Calculated properties

1. ordered HgGeAs₀.₅P₁.₅ (space group C2, #5), temperature: 300, mass of: Hg, mass: 112.4: Boltzmann equation in r2SCAN, with Hg's mass set to 112.4 mean phonon Γ/ω at 300 K (r2SCAN BTE, atomic mass of one species altered) 1.79 %, wave-like tunneling fraction of the lattice thermal conductivity at 300 K from the Boltzmann transport equation in r2SCAN with the mass of one element altered 2.32 %, Γ_4ph/Γ_total of heat-carrying phonons at 300 K (r2SCAN, BTE, mass of one element changed) 19.2 %, mean free path above which phonons carry half of the heat at 300 K (Boltzmann transport equation, r²SCAN, altered mass for one element) 90.1 nm